Calculated properties

- Sn on Zn's site with added H near the interface of amorphous Al2O3 on ZnO(11-20), in the ZnO, 2.3 Å away from interface 1: HSE06 (remark: one site in one model; not checked against measurements) E_b (>0 bound) vs. interstitial H at 5.5 Å in ZnO, E_F = E_VBM(ZnO) 0.30 eV, energy gained by moving H from an interstitial site 5.5 Å into ZnO to the bound site, E_F at the gap centre of ZnO 0.30 eV, energy gained by moving H from an interstitial site 5.5 Å into ZnO to the bound site, E_F at the conduction-band edge of ZnO 0.69 eV